Calculated properties

Ba4MgIn (space group P4/mmm), (110) surface, 9.0 Å film by DFT-PBEsol => work function φ 2.64 eV
vanadium palladium sulfide (VPdS2) (space group P-6m2), (11-20) slab, t_film = 4.6 Å by r2SCAN+SOC => work function φ 4.83 eV